Computed values

gas-phase reaction SiCl2(NH2)2 → SiCl(NH2)2 + Cl
functional: ωB97M-V//PBE0-D3(BJ)
bond dissociation enthalpy, ΔH_298: 490.9 kJ mol⁻¹
Gibbs free energy of reaction at 298 K and 1 bar: 447 kJ mol⁻¹
Gibbs free energy of reaction at 500 K and 1 bar: 417 kJ mol⁻¹
Gibbs free energy of reaction at 700 K and 1 bar: 387 kJ mol⁻¹